Computed values

## oxygen vacancy in Pt(111)/amorphous SiO2/Pt(111) capacitor stack, site in the amorphous SiO2 film with 2 Si bonds, 5.8 Å from the electrode's outermost plane at interface 1, 9.9×10¹³ cm⁻²
LAK results
remark: one site in one model; run without spin
equilibrium defect charge state at the electrode's Fermi level: 0.00 e
number of electrons the electrode gains from the defect, from Bader analysis: -0.04

## gaseous SnMe3(SiCl3)⁻, doublet, anion of: trimethyl(trichlorosilyl)tin
ωB97X-D3(BJ) results
Hirshfeld spin population on the trichlorosilyl ligand: 0.65

## antipolar o-Hf0.5Zr0.5O2 (Pbca) with 12.5% of cation sites occupied by Sc and 12.5% by Nb, 0 GPa, Hf12Zr12Sc4Nb4O64 quasirandom supercell, single configuration
PBEsol results
remark: not checked against measurements
smallest of the three pseudocubic lattice parameters: 4.976 Å
b_pc (a_pc ≤ b_pc ≤ c_pc): 5.038 Å
max(a_pc, b_pc, c_pc): 5.207 Å

## gaseous Hf(NCO)2, name: bis(isocyanato)hafnium
ωB97X-D3(BJ) results
center-to-ligand Hf-N separation: 2.028 Å
nitrogen–hafnium–nitrogen angle: 149 degrees

## low-cristobalite SiO2 (101) facet terminated by single silanols at 4.9/nm², N atom (in C6H18HfN3; bonded to 2 C and Hf; one of 3 alike) of the adsorbed product of the step O-H* + HfCp(NMe2)3 → O-Hf(NMe2)3* + CpH, surface concentration Γ = 0.61 nm⁻²
r²SCAN ΔSCF on r²SCAN+rVV10 geometries results
remark: not checked against measurements; the product may have lower forms
BE(N 1s) − BE(N 1s of N bound to 2 C and one Hf in gas-phase HfCp(NMe2)3): 0.14 eV
N 1s BE shift (initial-state only, vs. N bound to 2 C and Hf in CpHf(NMe2)3 gas): 0.54 eV
N 1s binding energy shift due to final-state effects (reference: N attached to 2 C and one Hf in an isolated CpHf(NMe2)3 molecule): -0.40 eV

## thermal ALD of TiSi2 on Si-terminated C54-TiSi2(111) from TiCpCl3, then SiH4, then H2, doses: 10 Pa for 2 s then 100 Pa for 10 s then 100 Pa for 10 s, with 5 s purges
a mean-field microkinetic model on optB88-vdW//rev-vdW-DF2 (worse than guessing on published processes) results
remark: this model missed its lab check; the model has no sink for the precursor's carbon, so any that stays limits growth; saturation is unsure, as dense layers rebuild the surface; no growth of TiSi2, with solid SiC favoured; that may be false, as this functional puts deposition too far uphill; not yet steady
net growth per cycle (GPC) of Si at 300 °C: 0.0054 atoms/nm²
net growth per cycle (GPC) of Ti at 300 °C: 0.00 atoms/nm²

## amorphous InGaZnO4 of low density (4.75 g/cm³), In atom (bonded to 5 O; 3.90 Å from the defect) at an O vacancy (charge +2; the missing O was bonded to 2 In and 1 Zn; nearest metals In at 2.5 Å, Zn at 2.6 Å, In at 2.7 Å, Ga at 3.3 Å and Ga at 3.6 Å)
HSE06 on r²SCAN geometries results
remark: such values missed their lab check, which had only other elements; a learned potential made the glass; the structure isn't a minimum in HSE06; includes a lasting rearrangement of the glass; the sign means little, as η is near 1
¹¹⁵In nuclear quadrupole coupling constant (C_Q): -131 MHz

## ZrO2 (monoclinic, P21/c), pinned to the (001) surface mesh of the polar phase at 0% biaxial strain, own lowest-energy film orientation
PBEsol results
remark: not checked against measurements
total energy difference with respect to the Pca2_1 ferroelectric film: -47.5 meV per formula unit

## MoCl4 on H-precovered Mo(110) (10.7 H/nm²), surface cell area 1.12 nm²
RPBE//rev-vdW-DF2 results
remark: the same calculation in rev-vdW-DF2 missed its lab check on clean surfaces; it may split as it lands
adsorption energy, with more negative values meaning stronger binding: -2.12 eV

## SiH3N(C(CH3)(NCH3))(CH3)/Si-terminated CoSi2(111)
rev-vdW-DF2 results
minimum adsorbate–surface N–Si distance: 1.94 Å
r_max(C–N), adsorbate-internal bonds: 1.47 Å
intramolecular C–C bond length of the adsorbed species: 1.50 Å
d_N–Si of the adsorbed species: 1.80 Å
r_max(Si–H), adsorbate-internal bonds: 1.50 Å

## dissociative electron attachment to gas-phase Ge(NH2)4 forming NH2⁻ and Ge(NH2)3
ωB97M-V//ωB97X-D3(BJ) results
remark: not checked against measurements
thermodynamic threshold (T = 0 K): 3.09 eV

## parallel-plate capacitor of wurtzite-type AlN(0001) with both Al(111) plates grounded, 8 cation planes thick, fcc Al strained to fit the film, abrupt single-domain model, polarized from bottom to top, with one N moved from the film's outermost layer into the electrode at the top interface, one per 58 Å², neutral cell, planes counted from the interface that the polarization points away from
r²SCAN+rVV10 results
remark: not checked against measurements; an electrode reconstructed
defect-induced Δ(E_band − E_F) in cation plane 1: -0.03 eV
defect-induced Δ(E_band − E_F) in cation plane 2: -0.06 eV
defect-induced Δ(E_band − E_F) in cation plane 3: -0.08 eV
defect-induced Δ(E_band − E_F) in cation plane 4: -0.10 eV
defect-induced Δ(E_band − E_F) in cation plane 5: -0.14 eV
defect-induced Δ(E_band − E_F) in cation plane 6: -0.17 eV

## alpha-MoSi2 (space group I4/mmm)
RPBE//rev-vdW-DF2 results
ΔH_f(298 K), harmonic approximation: -0.466 eV per atom

## platinum dialuminide (space group Fm-3m, cubic), CaF2-type, under uniaxial tensile stress along [111]
PBEsol results
true stress in tension at 15% strain: 12.9 GPa

## clean GaN(10-10), C atom (in C5H7O2; bonded to O and 2 C; one of 2 alike) of reacted acetylacetone (enol) (split into C5H7O2 (on Ga) and H (on N)), surface concentration Γ = 1.01 nm⁻²
HSE06 ΔSCF on r²SCAN+rVV10 geometries results
remark: not checked against measurements; other products may be lower; less sure, as electrons probably drifted into a level that the hole pulls down
E_B(C 1s) − E_B(C 1s of Hacac gas, site bonded to O and 2 C with heavy atoms at 1.31, 1.38 and 1.49 Å): -0.92 eV

## a free-standing (211) film of 5 cation layers cut from antipolar orthorhombic (Pbca) HfO2, indexed on a 10.0 × 5.2 × 5.0 Å cell, at +3% biaxial strain, bare
r²SCAN+rVV10 results
remark: not checked against measurements
bulk in-plane stress parallel to the 7.47 Å cell axis at the film's strain (negative if compressive): 11.17 GPa
yy component of the bulk stress tensor at equal strain (x along the 7.47 Å cell vector, z along the film normal, positive for tension): 11.70 GPa
abs(σ_xy) of the bulk at equal strain (x ∥ 7.47 Å cell edge, xy = film plane): 0.95 GPa
surface stress σ_s parallel to the 7.47 Å side of the cell (+ tensile, − compressive): 0.50 N/m
diagonal component of the surface stress tensor perpendicular to the 7.47 Å lattice vector (tension taken as positive): -0.56 N/m
magnitude of the shear component of the surface stress along the 7.47 Å axis: 1.47 N/m